r2SCAN predicts that HoO$_4$Rb$_2$Tb (space group P2/m, monoclinic) has an electron mass (at 15° from [10−1]) of 0.54 m_e, an electron mass (along b) of 0.64 m_e and an electron mass (at 8° from [101]) of 0.68 m_e.
r2SCAN shifted to the HSE06 gap predicts that Cs$_3$LuO$_6$Sb$_2$ (space group P$\bar{3}$m1, trigonal) has an onset of direct absorption at 1 per μm of 3.83 eV, a calculated onset above band gap of 0.13 eV, an onset of direct absorption at 10 per μm of 4.40 eV, a direct absorption at 589 nm of 0.00 per μm and an efficiency of an ideal solar cell 0.5 μm thick by direct absorption of 0.2 %.